Simulation summary

Ca₃W₂N₆ (I4/mmm) by HSE06 → volume 13.5 A^3/atom